Calculated properties

Q: What does PBE give for the center formed by B→C substitution at (-1,0) and (1,2), N→C at (0,1) and (1,1), N→O at (-1,1) and B→Be at (-1,1) in (+2.5, +2.5)%-strained hexagonal BN?
A: The zero-phonon transition energy is 2.317 eV, the HR factor S is 2.72, the radiative lifetime τ_rad is 13.9 ns, the Stark dipole Δμ is 13.2 D and the excitation energy of the triplet state is 1.87 eV.

Q: What does r2SCAN give for the ClV⁺ center in 3C-SiC under (+2, 0, −2)% strain?
A: The zero-phonon transition energy is 0.8921 eV, the HR factor S is 3.22 and the radiative lifetime τ_rad is 104 ns.

Q: What does ΔSCF r2SCAN give for NV⁻ in strained 3C-SiC (back-site C, ε = (−1, −0.8, +0.5)%)?
A: The zero-phonon transition energy is 1.014 eV.

Q: What does ΔSCF r2SCAN give for the negatively charged NV center in diamond at a strain of (−0.5%, −0.5%, +0.25%)?
A: The zero-phonon transition energy is 1.937 eV.